First-principles data

Within ωB97M-V/SMD//B3LYP-D4, the aqueous cleavage of the Zr-O bond of Zr(OH)2F-OZr(OH)3 (a cluster model of ZrO2) by HCl (3 further explicit waters, etchant at 1 mol/L, its parts already together, a path on which the metal first binds the new group) (remark: this method missed its lab check; the change with temperature is unreliable; the metal has fewer neighbors than in many solids, so may react far more easily than its film; the metal may hold too few waters; ωB97M-V's barriers on metals are below measured ones; forms with a further bridge, which can be much lower, were left out) is found to have an overall free-energy barrier ΔG‡ (80 °C, largest climb from the reactants or any earlier minimum, even an off-pathway one) of 55.0 kJ/mol.

Within ωB97M-V/SMD//B3LYP-D4, the aqueous Hf(OH)F<sub>2</sub>-OHf(OH)<sub>3</sub> + HF reaction (Hf–O cleavage, HfO<sub>2</sub> cluster model) (plus 3 explicit H2O, etchant conc. 1 M, route beginning with attachment of the incoming group to the metal) (remark: this method missed its lab check; the change with temperature is unreliable; the metal has fewer neighbors than in many solids, so may react far more easily than its film; the metal may hold too few waters; ωB97M-V's barriers on metals are below measured ones; forms with a further bridge, which can be much lower, were left out) is found to have a Gibbs free energy barrier at 80 °C (largest rise from the reactants or any preceding minimum) of 63.2 kJ/mol and a log10(k<sub>Eyring</sub>/s⁻¹) per bond at 80 °C with 1 mol/L etchant of 3.5.

OH⁻-mediated Zr–O bond scission in the ZrO<sub>2</sub> model cluster Zr(OH)<sub>3</sub>-OZr(OH)<sub>3</sub> in water (with 2 extra water molecules treated explicitly, 1 mol L⁻¹ etchant, via hydrolysis) was studied in ωB97M-V/SMD//B3LYP-D4 (remark: this method missed its lab check; the change with temperature is unreliable; the metal has fewer neighbors than in many solids, so may react far more easily than its film; the metal may hold too few waters; ωB97M-V's barriers on metals are below measured ones; forms with a further bridge, which can be much lower, were left out), where its Gibbs free energy barrier at 80 °C (largest rise from the reactants or any preceding minimum) equals 49.0 kJ/mol and its log10(k<sub>Eyring</sub>/s⁻¹) per bond at 80 °C with 1 mol/L etchant equals 5.6.

Within ωB97M-V/SMD//B3LYP-D4, the aqueous Sc(OH)<sub>2</sub>(H<sub>2</sub>O)-OSc(OH)<sub>2</sub>(H<sub>2</sub>O) + HF reaction (Sc–O cleavage, Sc<sub>2</sub>O<sub>3</sub> cluster model) (plus 3 explicit H2O, etchant conc. 1 M, route beginning with attachment of the incoming group to the metal) (remark: this method missed its lab check; the change with temperature is unreliable; the metal has fewer neighbors than in many solids, so may react far more easily than its film; the metal may hold too few waters; ωB97M-V's barriers on metals are below measured ones; forms with a further bridge, which can be much lower, were left out) is found to have a Gibbs free energy barrier at 80 °C (largest rise from the reactants or any preceding minimum) of 44.3 kJ/mol and a log10(k<sub>Eyring</sub>/s⁻¹) per bond at 80 °C with 1 mol/L etchant of 6.3.

Within ωB97M-V/SMD//B3LYP-D4, oxidation by aqueous ClO⁻ of the Si–H bond in silicon modeled as a Si(SiH<sub>3</sub>)(OH)<sub>2</sub>–H cluster (1 M etchant, +3 explicit H2O, multi-step oxidation) (remark: this method missed its lab check; the change with temperature is unreliable; only the oxidant's O transfer was searched, and its Cl transfer may be much faster) is found to have a Gibbs free energy barrier at 80 °C (largest rise from the reactants or any preceding minimum) of 78.5 kJ/mol and a log10(k<sub>Eyring</sub>/s⁻¹) per bond at 80 °C with 1 mol/L etchant of 1.2.

Within ωB97M-V/SMD//B3LYP-D4, aqueous oxidation of an edge SiH(OH)-Si linkage in an H-terminated 10-atom Si cluster that represents the (100) surface, by H<sub>2</sub>O<sub>2</sub> in the presence of the F⁻ ion (nonconcerted oxidation, 3 additional explicit H₂O, 1 M preformed etchant complex) (remark: this method missed its lab check; the change with temperature is unreliable) is found to have a Gibbs free energy barrier at 80 °C (largest rise from the reactants or any preceding minimum) of 70.0 kJ/mol and a per-bond log10 TST rate (rate in s⁻¹) for 1 M preassociated etchant at T = 80 °C of 2.5.

silicon–carbon bond cleavage by HF under aqueous conditions for SiC or SiCO modeled as the cluster Si(OH)<sub>3</sub>-CH<sub>2</sub>SiH<sub>3</sub> (dissociative mechanism, 6 additional explicit waters, etchant concentration 1 mol/L) was studied in ωB97M-V/SMD//B3LYP-D4 (remark: this method missed its lab check; the change with temperature is unreliable), where its Gibbs free energy barrier at 80 °C (largest rise from the reactants or any preceding minimum) equals 171.0 kJ/mol and its log10(k<sub>Eyring</sub>/s⁻¹) per bond at 80 °C with 1 mol/L etchant equals -12.4.

the aqueous oxidation of the Si-Si bond of SiF3-SiH(SiH3)2 (a cluster model of silicon) by H2O2 (3 further explicit waters, etchant at 1 mol/L, multistep oxidation) was studied in ωB97M-V/SMD//B3LYP-D4 (remark: this method missed its lab check; the change with temperature is unreliable), where its Gibbs free energy barrier at 80 °C (largest rise from the reactants or any preceding minimum) equals 70.4 kJ/mol and its log10(k<sub>Eyring</sub>/s⁻¹) per bond at 80 °C with 1 mol/L etchant equals 2.5.

the aqueous GaCl<sub>2</sub>(H<sub>2</sub>O)-NH<sub>2</sub> + HF reaction (Ga–N cleavage, GaN cluster model) (plus 3 explicit H2O, etchant conc. 1 M, route beginning with attachment of the incoming group to the metal) was studied in ωB97M-V/SMD//B3LYP-D4 (remark: this method missed its lab check; the change with temperature is unreliable; the metal has fewer neighbors than in many solids, so may react far more easily than its film; the metal may hold too few waters; ωB97M-V's barriers on metals are below measured ones), where its Gibbs free energy barrier at 80 °C (largest rise from the reactants or any preceding minimum) equals 49.2 kJ/mol and its log10(k<sub>Eyring</sub>/s⁻¹) per bond at 80 °C with 1 mol/L etchant equals 5.6.

the aqueous cleavage of the In-O bond of In(OH)2(H2O)-OGa(OH)2(H2O) (a cluster model of an oxide of In, Ga, Zn or Sn, such as IGZO or ITO) by HF with H3O⁺ (with 3 extra waters treated explicitly, 1 mol L⁻¹ preassembled etchant, metal first coordinates the incoming group) was studied in ωB97M-V/SMD//B3LYP-D4 (remark: this method missed its lab check; the change with temperature is unreliable; the metal has fewer neighbors than in many solids, so may react far more easily than its film; the metal may hold too few waters; ωB97M-V's barriers on metals are below measured ones; forms with a further bridge, which can be much lower, were left out), where its Gibbs free energy barrier at 80 °C (largest rise from the reactants or any preceding minimum) equals 45.6 kJ/mol and its per-bond log10 TST rate (rate in s⁻¹) for 1 M preassociated etchant at T = 80 °C equals 6.1.

Within ωB97M-V/SMD//B3LYP-D4, the aqueous Ge(OH)<sub>3</sub>-Cl + HCl reaction (Ge-Cl cleavage) (3 additional explicit water molecules, 1 M preassociated etchant, associative pathway) (remark: this method missed its lab check; the change with temperature is unreliable) is found to have a Gibbs free energy barrier at 80 °C (largest rise from the reactants or any preceding minimum) of 35.1 kJ/mol and a per-bond log10 TST rate (rate in s⁻¹) for 1 M preassociated etchant at T = 80 °C of 7.7.

aqueous-phase HF<sub>2</sub>⁻ attack cleaving the Ta–N linkage of the TaO(OH)<sub>2</sub>-NHTaO(OH)<sub>2</sub> cluster representing an oxidized tantalum nitride surface (plus 3 explicit H2O, etchant conc. 1 M, route beginning with attachment of the incoming group to the metal) was studied in ωB97M-V/SMD//B3LYP-D4 (remark: this method missed its lab check; the change with temperature is unreliable; the metal has fewer neighbors than in many solids, so may react far more easily than its film; the metal may hold too few waters; ωB97M-V's barriers on metals are below measured ones; forms with a further bridge, which can be much lower, were left out), where its Gibbs free energy barrier at 80 °C (largest rise from the reactants or any preceding minimum) equals 46.0 kJ/mol and its log10(k<sub>Eyring</sub>/s⁻¹) per bond at 80 °C with 1 mol/L etchant equals 6.1.

cleavage of Hf-O in Hf(OH)<sub>3</sub>-OAl(OH)<sub>2</sub>(H<sub>2</sub>O) (cluster model for doped/mixed HfO<sub>2</sub>) by HCl, in water (explicit solvation by 3 extra waters, 1 molar etchant in preassociated form, direct channel, not via an adduct) was studied in ωB97M-V/SMD//B3LYP-D4 (remark: this method missed its lab check; the change with temperature is unreliable; the metal has fewer neighbors than in many solids, so may react far more easily than its film; the metal may hold too few waters; ωB97M-V's barriers on metals are below measured ones; forms with a further bridge, which can be much lower, were left out), where its overall free-energy barrier ΔG‡ (80 °C, largest climb from the reactants or any earlier minimum, even an off-pathway one) equals 53.5 kJ/mol and its per-bond log10 TST rate (rate in s⁻¹) for 1 M preassociated etchant at T = 80 °C equals 5.0.

the aqueous cleavage of the Ge-Si bond of GeH2-Si on an edge of a ten-atom cage cut from silicon and capped with H, as on a (100) face, with Si elsewhere (a cluster model of SiGe) by HF2⁻ (direct mechanism with no adduct intermediate, 3 additional explicit waters, etchant concentration 1 mol/L) was studied in ωB97M-V/SMD//B3LYP-D4 (remark: this method missed its lab check; the change with temperature is unreliable; ωB97M-V's barriers for Ge and SiGe are far above those from measured etch rates), where its Gibbs free energy barrier at 80 °C (largest rise from the reactants or any preceding minimum) equals 164.3 kJ/mol and its log10(k<sub>Eyring</sub>/s⁻¹) per bond at 80 °C with 1 mol/L etchant equals -11.4.

the aqueous reaction between the F⁻ anion and SiF<sub>3</sub>-CH<sub>2</sub>Si(OH)<sub>3</sub> (a cluster analogue of SiC or SiCO) that breaks the Si–C linkage (with 3 extra explicit water molecules and 1 M etchant, via an associative route) was studied in ωB97M-V/SMD//B3LYP-D4 (remark: this method missed its lab check; the change with temperature is unreliable), where its overall free-energy barrier ΔG‡ (80 °C, largest climb from the reactants or any earlier minimum, even an off-pathway one) equals 121.9 kJ/mol and its log10(k<sub>Eyring</sub>/s⁻¹) per bond at 80 °C with 1 mol/L etchant equals -5.2.

Within ωB97M-V/SMD//B3LYP-D4, OH⁻-mediated Si–Ge bond scission in the SiGe model cluster Si(GeH<sub>3</sub>)(OH)<sub>2</sub>-GeH<sub>3</sub> in water (1 M etchant, no further explicit water, associative path) (remark: this method missed its lab check; the change with temperature is unreliable; with so few waters the barrier may be far off; ωB97M-V's barriers for Ge and SiGe are far above those from measured etch rates) is found to have a Gibbs free energy barrier at 80 °C (largest rise from the reactants or any preceding minimum) of 55.8 kJ/mol and a log10(k<sub>Eyring</sub>/s⁻¹) per bond at 80 °C with 1 mol/L etchant of 4.6.

Within ωB97M-V/SMD//B3LYP-D4, the aqueous cleavage of the B-O bond of B(OH)2-OSi(OH)3 (a cluster model of borosilicate glass) by F⁻ (no further explicit waters, etchant at 1 mol/L, associative path) (remark: this method missed its lab check; the change with temperature is unreliable; with so few waters the barrier may be far off) is found to have a Gibbs free energy barrier at 80 °C (largest rise from the reactants or any preceding minimum) of 82.2 kJ/mol and a log10(k<sub>Eyring</sub>/s⁻¹) per bond at 80 °C with 1 mol/L etchant of 0.7.

the aqueous cleavage of the Ge-Si bond of GeH2-Si on an edge of a ten-atom cage cut from silicon and capped with H, as on a (100) face, with Si elsewhere (a cluster model of SiGe) by OH⁻ (direct mechanism with no adduct intermediate, 3 additional explicit waters, etchant concentration 1 mol/L) was studied in ωB97M-V/SMD//B3LYP-D4 (remark: this method missed its lab check; the change with temperature is unreliable; ωB97M-V's barriers for Ge and SiGe are far above those from measured etch rates), where its Gibbs free energy barrier at 80 °C (largest rise from the reactants or any preceding minimum) equals 127.0 kJ/mol and its log10(k<sub>Eyring</sub>/s⁻¹) per bond at 80 °C with 1 mol/L etchant equals -5.9.

the aqueous cleavage of the Si-O bond of SiH2(SiH3)-OH (a cluster model of silicon) by acid hydrolysis with H3O⁺ (with 3 extra explicit water molecules and 1 M etchant, via an associative route) was studied in ωB97M-V/SMD//B3LYP-D4 (remark: this method missed its lab check; the change with temperature is unreliable; probably too high, as the hydronium must stay beside the bond), where its Gibbs free energy barrier at 80 °C (largest rise from the reactants or any preceding minimum) equals 57.8 kJ/mol, its log10(k<sub>Eyring</sub>/s⁻¹) per bond at 80 °C with 1 mol/L etchant equals 4.3, its Gibbs free energy barrier at 160 °C (largest rise from the reactants or any preceding minimum) equals 70.8 kJ/mol and its log10(k<sub>Eyring</sub>/s⁻¹) per bond at 160 °C with 1 mol/L etchant equals 4.4.

Within ωB97M-V/SMD//B3LYP-D4, neutral hydrolysis of the Hf–N bond of HfF<sub>3</sub>-NH<sub>2</sub> (a model cluster for the oxidized hafnium nitride surface) in water (hydrolysis pathway, in pure water, 3 extra water molecules treated explicitly) (remark: this method missed its lab check; the change with temperature is unreliable; the metal has fewer neighbors than in many solids, so may react far more easily than its film; the metal may hold too few waters; ωB97M-V's barriers on metals are below measured ones) is found to have a Gibbs free energy barrier at 80 °C (largest rise from the reactants or any preceding minimum) of 42.9 kJ/mol, a log₁₀(k<sub>TST</sub>/s⁻¹) per bond (pure H₂O, 80 °C) of 6.5, a Gibbs free energy barrier at 160 °C (largest rise from the reactants or any preceding minimum) of 44.1 kJ/mol and a log₁₀(k<sub>TST</sub>/s⁻¹) per bond (pure H₂O, 160 °C) of 7.6.

Within ωB97M-V/SMD//B3LYP-D4, OH⁻ cleavage of the Si-O bond in SiH(GeH<sub>3</sub>)<sub>2</sub>-OH, a cluster model of SiGe, in aqueous solution (with 3 extra explicit water molecules and 1 M etchant, via an associative route) (remark: this method missed its lab check; the change with temperature is unreliable) is found to have a Gibbs free energy barrier at 80 °C (largest rise from the reactants or any preceding minimum) of 56.9 kJ/mol and a log10(k<sub>Eyring</sub>/s⁻¹) per bond at 80 °C with 1 mol/L etchant of 4.4.

Within ωB97M-V/SMD//B3LYP-D4, the aqueous GaCl<sub>2</sub>(H<sub>2</sub>O)-OGa(OH)<sub>2</sub>(H<sub>2</sub>O) + H<sub>2</sub>O<sub>2</sub> reaction (Ga–O cleaved, etchant O–O bond preserved, Ga<sub>2</sub>O<sub>3</sub> cluster model) (plus 3 explicit H2O, etchant conc. 1 M, route beginning with attachment of the incoming group to the metal) (remark: this method missed its lab check; the change with temperature is unreliable; the metal has fewer neighbors than in many solids, so may react far more easily than its film; the metal may hold too few waters; ωB97M-V's barriers on metals are below measured ones; forms with a further bridge, which can be much lower, were left out) is found to have a Gibbs free energy barrier at 80 °C (largest rise from the reactants or any preceding minimum) of 42.0 kJ/mol and a log10(k<sub>Eyring</sub>/s⁻¹) per bond at 80 °C with 1 mol/L etchant of 6.7.

NH<sub>2</sub>O⁻-mediated Si–Ge bond scission in the SiGe model cluster SiH(GeH<sub>3</sub>)(OH)-GeH<sub>3</sub> in water (with 3 extra explicit water molecules and 1 M etchant, via an associative route) was studied in ωB97M-V/SMD//B3LYP-D4 (remark: this method missed its lab check; the change with temperature is unreliable; ωB97M-V's barriers for Ge and SiGe are far above those from measured etch rates), where its Gibbs free energy barrier at 80 °C (largest rise from the reactants or any preceding minimum) equals 38.8 kJ/mol and its log10(k<sub>Eyring</sub>/s⁻¹) per bond at 80 °C with 1 mol/L etchant equals 7.1.

Within ωB97M-V/SMD//B3LYP-D4, Si-C bond oxidation in Si(OH)F<sub>2</sub>-CH<sub>3</sub> (cluster model of a low-k organosilicate) by HO<sub>2</sub>⁻, aqueous phase (1 M etchant, +3 explicit H2O, multi-step oxidation) (remark: this method missed its lab check; the change with temperature is unreliable; probably too high, as this functional overestimates saddles with a long O-O bond) is found to have a Gibbs free energy barrier at 80 °C (largest rise from the reactants or any preceding minimum) of 117.4 kJ/mol and a log10(k<sub>Eyring</sub>/s⁻¹) per bond at 80 °C with 1 mol/L etchant of -4.5.